Q: What does PBEsol on HSE06 geometries give for the Mg_{Ga}–Al_{Ga} center in beta-Ga2O3 (C2/m, no. 12) (charge +1, spin 1, on the Ga site with 6 O at a mean 2.00 Å and the Ga site with 6 O at a mean 2.00 Å, about C1 symmetry, nucleus: O with 1 Ga at 1.93 Å, 1 Al at 2.00 Å and 1 Mg at 2.16 Å, 3.23 Å from the atom with the most spin)?
A: The isotropic ¹⁷O hyperfine constant A_iso is -11.1 MHz, the ¹⁷O anisotropic hfi parameter (A∥ − a)/2 is -40.1 MHz, the ¹⁷O quadrupole coupling constant is -7.03 MHz and the net spin within the atom's Voronoi cell is 0.547 electrons.

Q: What does r2SCAN give for vacancy-mediated migration of Ca in intermetallic OsAl (Pm-3m, no. 221) (on the Os sublattice, in a pair with one Os vacancy)?
A: The Q_Bader(Ca), lowest-energy state is 1.15 e, the μ(Ca) in the lowest-energy state is 0 Bohr magnetons, the defect-induced volume change upon relaxation, lowest-energy state is 11.5 Å³, the shortest Ca–Al interatomic distance in the most stable configuration is 2.75 angstrom and the shortest Ca–Os interatomic distance in the most stable configuration is 2.98 angstrom.

Q: What does r2SCAN give for a Ga atom (bonded to 4 O at 1.82 to 1.89 Å) in amorphous In-Ga-Zn oxide (In:Ga:Zn = 1:4:1) (defect-free, quenched sample 5) (remark: such values missed their lab check; a learned potential made the glass)?
A: The ⁷¹Ga quadrupolar coupling constant C_Q is -15.1 MHz and the η_Q is 0.73.

Q: What does PBEsol on r2SCAN geometries give for the recoil ejection of HfF3 from the surface of fluorinated monoclinic HfO2(001) (7.6 bridging F per nm²) after a further 0.9 replacements per nm² of O by 2 F (whole-group outward normal kick of HfF3 (shared ligands counted), surface bonds 4 Hf-O + 3 F-Hf, Hf depth 2.30 Å below the highest atom, 1.06 nm² cell at 0 K) (remark: not checked against measurements)?
A: The energy required to fully detach neutral HfF3 without re-optimisation of either fragment is 15.25 eV.

Q: What does rev-vdW-DF2 give for the band of the symmetric Hf-O stretch of O bonded to two Al and Hf (mixed with the skeletal bend at Al bonded to six O; bend of OH bonded to two Al and Hf; one mode per cell) at the reacting site before the step O-H* + (O)2HfCl2* → (O)3HfCl* + HCl (earlier: HfCl4 binds at O-H and loses Cl as HCl, then the grafted group loses Cl as HCl to another O-H) on hydroxylated α-Al2O3(0001) (15.3 bridging OH/nm²) (1.4 nm² surface cell)?
A: The avg. bond length (stretching bonds) is 1.909 angstrom.

Q: What does r2SCAN+rVV10 give for polar orthorhombic (Pca21) Hf0.75Zr0.25O2 with Si on 6.25% of the cation sites (stress-free, one quasi-random Hf23Zr7Si2O64 cell) (remark: not checked against measurements)?
A: The orientationally averaged ε_∞ is 4.71.

Task: estimate the r2SCAN result for a Zn atom (bonded to 4 O; to 5 O without the defect; 2.73 Å from the defect) at an O vacancy (charge +2; the missing O was bonded to 4 Zn; nearest metals Zn at 2.4 Å, Zn at 2.5 Å, Zn at 2.7 Å, Zn at 2.8 Å and Zn at 3.2 Å) in amorphous gallium-zinc oxide (1:2 Ga:Zn) (remark: not checked against measurements; a learned potential made the glass; without the cell's charged background, about 0.2 eV higher per unit of positive charge; with the core hole its sign may differ).
Answer: initial-state contribution to the Zn 1s binding energy shift from the average over Zn atoms in the defect-free film -0.15 eV and change in the atom's initial-state Zn 1s binding energy on introducing the defect 0.09 eV

Task: estimate the HSE06 result for the Zn_{In}–Mg_{In} center in bixbyite In2O3 (charge -1, spin 1/2, on the In site with 6 O at a mean 2.18 Å and the In site with 6 O at a mean 2.19 Å, about C1 symmetry, nucleus: O with 2 In at 2.17 to 2.26 Å and 1 Mg at 2.18 Å, with the most spin) (remark: this charge is never the stable one).
Answer: isotropic ¹⁷O hyperfine constant A_iso -47.3 MHz, ¹⁷O anisotropic hfi parameter (A∥ − a)/2 -127 MHz, ¹⁷O quadrupole coupling constant -14.1 MHz, quadrupolar asymmetry parameter η_Q 0.16, net spin within the atom's Voronoi cell 0.861 electrons and s-orbital spin population in the atom's PAW sphere 0.012 electrons

Task: estimate the HSE06 result for H interstitial (H_i) near the interface, o-Hf0.5Zr0.5O2(100) on a-SiO2 (6.4 Å into the amorphous SiO2 from interface 1, bonded to 1 O at charge +1, bonded to 1 Si at charge -1, Fermi level at the VBM of orthorhombic Hf0.5Zr0.5O2, against H2 molecules) (remark: one site in one model; not checked against measurements).
Answer: defect formation energy in charge state +1 -2.47 eV

Q: What does r2SCAN+rVV10//rev-vdW-DF2 give for the decomposition of chemisorbed or physisorbed CH3CHNHCH3 to surface-bound CH3CNHCH3 and H on Co/Si-terminated CoSi2(110) (remark: the same calculation in rev-vdW-DF2 missed its lab check)?
A: The activation barrier relative to the adsorbed reactant is 1.08 eV.

Task: estimate the HSE06 result for Al on Zn's site next to interstitial H in ZnTe (F-43m) (in its lowest form at each charge) (remark: the pair may not be bound; not checked against measurements).
Answer: relaxation volume for q = +2, E_F at the VBM 27.7 Å³, V_rel (q = +2, E_F = CBM) 62.8 Å³, lowest (most negative or least positive) strain derivative of the formation energy among defect orientations, (001) biaxial tension, charge state +2, Fermi level at the valence band maximum -86 meV/%, max. slope of formation energy vs. (001) biaxial tensile strain across orientational variants of the defect, q = +2, E_F = VBM -72 meV/%, strain sensitivity of the defect formation energy under [110] uniaxial tensile stress, signed minimum over orientations (q = +2, Fermi level at VBM) -53 meV/% and maximum strain derivative of the defect formation energy over orientations, uniaxial tension along [110], charge state +2, Fermi level at the VBM -31 meV/%

Q: What does PBEsol on HSE06 geometries give for the V_{Ga}–Sc_{Ga} center in wurtzite GaN (charge -1, spin 1, about Cs symmetry, nucleus: Ga with 4 N at 1.92 to 1.96 Å, 1.92 Å from the atom with the most spin, mean of 2 alike)?
A: The ⁶⁹Ga quadrupole coupling constant is 12.5 MHz and the net spin within the atom's Voronoi cell is -0.002 electrons.